Calculations on monoclinic CuCo2CrO4 (#12) (-1% biaxial strain in the (001) plane) with PET-OMat-S (machine-learned potential) yield a strain energy of 2.213 meV per atom and an average in-plane stress (σxx + σyy)/2 (tensile > 0) of -3.294 GPa.